With rev-vdW-DF2//r2SCAN+rVV10, we obtain for the reaction O-InEt2* + NH3 → O-InEt(NH2)* + C2H6 (co-reactant's ligand exchange; following O-H* + InEt3 → O-InEt2* + C2H6; the grafted In is bonded to one O and one OH of the surface) on hydroxylated α-cristobalite SiO2(101) (single silanols, 4.9 OH/nm²) (in-plane supercell area of 1.63 nm²) (remark: not checked against measurements; includes a rearrangement of the surface) an adsorption energy prior to reaction (negative values indicate binding) of -0.73 eV. Calculations on the reaction GeH3CH3(g) → GeH2CH3* + H* (dissociative adsorption) at neighbouring atoms of two dimers in one row (bare Si and bare Si) on H-terminated Si(001)-(2×1) except at the reaction site (A = 2.36 nm² per surface cell) with HSE06-D3(BJ)//r2SCAN+rVV10 (remark: not checked against measurements) yield an adsorption energy prior to reaction, negative for binding of -0.48 eV and an E(product) − E(separated reactants) of -2.77 eV.